DFT results

* Hf-Pd-Ag-Al compound HfPdAgAl (space group F-43m, No. 216), (1 1 0) surface plane, 13.6 Å slab: r2SCAN density of electronic states g(E) within roughly 0.2 eV on either side of the Fermi level 0.522 states/eV per atom
* Sc-Zn-Ga compound Sc2ZnGa (space group Fm-3m, No. 225), (1 1 0) surface plane, 9.3 Å slab: PBEsol density of electronic states g(E) within roughly 0.2 eV on either side of the Fermi level 0.914 states/eV per atom
* Ir-Pd-Ga compound Ir2PdGa3 (space group P4/mmm, No. 123), (1 0 1) surface plane, 14.0 Å slab: PBEsol density of electronic states g(E) within roughly 0.2 eV on either side of the Fermi level 0.370 states/eV per atom
* Sr-Ni compound Sr2Ni3 (space group P-3m1, No. 164), (10-10) surface plane, 3.5 Å slab: HSE03 density of electronic states g(E) within roughly 0.2 eV on either side of the Fermi level 0.521 states/eV per atom, near-EF spin polarization 11.28 %, largest atomic spin magnetic moment 0.911 Bohr magnetons